First-principles data

Formula; Case; Functional; Remark; Result
amorphous In-Ga oxide (In:Ga = 3:1); O atom (bonded to 4 In at 2.09 to 2.64 Å), defect-free, quenched sample 7; r2SCAN meta-GGA; "such values missed their lab check; a learned potential made the glass"; "C_Q(¹⁷O) 3.23 MHz; EFG asymmetry parameter η 0.28"
amorphous Ga-Zn mixed oxide with a molar Ga-to-Zn ratio of 1:1; O atom (bonded to 2 Ga and 2 Zn at 1.85 to 2.14 Å), defect-free, melt-quenched sample 4; r2SCAN meta-GGA; "such values missed their lab check; a learned potential made the glass"; "C_Q(¹⁷O) 3.09 MHz; EFG asymmetry parameter η 0.71"
amorphous 4:1:1 indium-gallium-zinc oxide; "O atom (bonded to 3 In and 1 Zn; 3.55 Å from the defect) at an O vacancy (charge +2; the missing O was bonded to 3 In and 1 Ga; nearest metals Ga at 2.3 Å, In at 2.6 Å, In at 2.6 Å, In at 2.6 Å and Zn at 2.7 Å)"; r2SCAN meta-GGA; "such values missed their lab check; a learned potential made the glass"; "C_Q(¹⁷O) -1.94 MHz; EFG asymmetry parameter η 0.70"
amorphous Ga-Zn oxide (Ga:Zn = 1:5); O atom (bonded to 4 Zn at 1.92 to 2.04 Å), defect-free, quenched sample 5; r2SCAN meta-GGA; "such values missed their lab check; a learned potential made the glass"; "C_Q(¹⁷O) 2.96 MHz; EFG asymmetry parameter η 0.35"
amorphous 1:1:2 indium-gallium-zinc oxide; "O atom (bonded to 2 In and 2 Zn; 2.81 Å from the defect) at an O vacancy with one H 2.4 Å away (charge -1; as H on metal; the missing O was bonded to 1 In, 1 Ga and 2 Zn; the metals nearest to the vacant site are Zn at 1.5 Å, Zn at 1.6 Å, In at 2.0 Å, Ga at 3.0 Å and Ga at 3.6 Å)"; r2SCAN meta-GGA; "such values missed their lab check; a learned potential made the glass; it may ionize in a larger cell; metals trap two of the electrons, and in HSE06 such forms are almost never as stable as charge +1; includes a lasting rearrangement of the glass"; "C_Q(¹⁷O) 2.45 MHz; EFG asymmetry parameter η 0.42"
amorphous In-Ga-Zn oxide (In:Ga:Zn = 3:2:1); "O atom (bonded to 2 In and 1 Ga; 2.87 Å from the defect) at interstitial H (charge -1; as H on metal; nearest metals In at 1.9 Å, In at 1.9 Å, Zn at 2.3 Å, In at 2.7 Å and Ga at 3.3 Å)"; r2SCAN meta-GGA; "such values missed their lab check; a learned potential made the glass; usually not the lowest form at this charge"; "C_Q(¹⁷O) 4.84 MHz; EFG asymmetry parameter η 0.66"
a-In2O3; "O atom (neighbours In at 2.01 Å (which has 5 O), In at 2.08 Å (5 O), In at 2.09 Å (5 O); 2.44 Å from the defect) at an O vacancy (charge +2; the missing O was bonded to 3 In; nearest metals In at 2.1 Å, In at 2.2 Å, In at 2.4 Å, In at 2.8 Å and In at 3.3 Å)"; r2SCAN meta-GGA; "such values missed their lab check; a learned potential made the glass"; "C_Q(¹⁷O) 6.53 MHz; EFG asymmetry parameter η 0.34"
amorphous 1:4:1 indium-gallium-zinc oxide; "O atom (bonded to 2 Ga and 1 Zn; 3.39 Å from the defect) at an O vacancy (charge 0; the missing O was bonded to 1 In, 2 Ga and 1 Zn; nearest metals Ga at 1.5 Å, Zn at 1.7 Å, Ga at 2.3 Å, In at 2.3 Å and Ga at 3.5 Å)"; r2SCAN meta-GGA; "such values missed their lab check; a learned potential made the glass"; "C_Q(¹⁷O) 3.97 MHz; EFG asymmetry parameter η 0.78"
amorphous Ga-Zn mixed oxide with a molar Ga-to-Zn ratio of 1:2; "O atom (bonded to 1 Ga and 3 Zn; 2.89 Å from the defect) at an O vacancy (charge +2; the missing O was bonded to 1 Ga and 3 Zn; nearest metals Zn at 2.3 Å, Zn at 2.8 Å, Zn at 3.3 Å, Zn at 3.3 Å and Zn at 3.6 Å)"; LAK on r2SCAN geometries; "such values missed their lab check; a learned potential made the glass; includes a lasting rearrangement of the glass"; C_Q(¹⁷O) 2.30 MHz
amorphous 1:3:2 indium-gallium-zinc oxide; "O atom (bonded to 2 In and 2 Ga; 3.33 Å from the defect) at an O vacancy (charge +2; the missing O was bonded to 1 In and 2 Ga; nearest metals In at 2.2 Å, Ga at 2.4 Å, Ga at 2.8 Å, Ga at 2.9 Å and Zn at 3.0 Å)"; r2SCAN meta-GGA; "such values missed their lab check; a learned potential made the glass"; "C_Q(¹⁷O) 3.10 MHz; EFG asymmetry parameter η 0.25"
amorphous In-Ga mixed oxide with a molar In-to-Ga ratio of 2:1; O atom (bonded to 1 In and 2 Ga at 1.86 to 2.15 Å) (the higher in coupling of 2 such), defect-free, melt-quenched sample 4; HSE06 on r2SCAN geometries; "such values missed their lab check; a learned potential made the glass"; C_Q(¹⁷O) 6.49 MHz
amorphous 5:1:3 indium-gallium-zinc oxide; O atom (bonded to 1 In, 1 Ga and 2 Zn at 1.85 to 2.17 Å) (the higher in coupling of 2 such), defect-free, melt-quenched sample 5; HSE06 on r2SCAN geometries; "such values missed their lab check; a learned potential made the glass"; C_Q(¹⁷O) -2.13 MHz
amorphous In-Zn oxide (In:Zn = 2:1); "O atom (bonded to 2 In and 1 Zn; 1.74 Å from the defect) at interstitial H (charge +1; as a hydroxyl; nearest metals Zn at 2.3 Å, In at 2.6 Å, In at 2.7 Å, In at 2.8 Å and In at 3.0 Å)"; HSE06 on r2SCAN geometries; "such values missed their lab check; a learned potential made the glass"; C_Q(¹⁷O) 4.71 MHz
amorphous In-Zn oxide (In:Zn = 5:1); "O atom (bonded to 4 In; 2.72 Å from the defect) at an O vacancy holding two H (charge 0; as two H on metals; the missing O was bonded to 3 In; nearest metals In at 1.8 Å, In at 2.3 Å, In at 2.4 Å, In at 3.1 Å and In at 3.3 Å)"; LAK on r2SCAN geometries; "such values missed their lab check; a learned potential made the glass; the sign means little, as η is near 1"; C_Q(¹⁷O) 2.27 MHz
amorphous In-Ga mixed oxide with a molar In-to-Ga ratio of 1:1; "O atom (neighbours In at 2.04 Å (which has 5 O), In at 2.06 Å (6 O), In at 2.10 Å (5 O); 2.69 Å from the defect) at an O vacancy (charge 0; the missing O was bonded to 3 In and 1 Ga; nearest metals In at 1.7 Å, Ga at 1.8 Å, In at 2.2 Å, In at 2.6 Å and Ga at 3.0 Å)"; r2SCAN meta-GGA; "such values missed their lab check; a learned potential made the glass"; "C_Q(¹⁷O) 4.28 MHz; EFG asymmetry parameter η 0.37"
amorphous 2:3:1 indium-gallium-zinc oxide; O atom (bonded to 4 In at 2.11 to 2.32 Å), defect-free, melt-quenched sample 5; r2SCAN meta-GGA; "such values missed their lab check; a learned potential made the glass"; "C_Q(¹⁷O) 4.42 MHz; EFG asymmetry parameter η 0.29"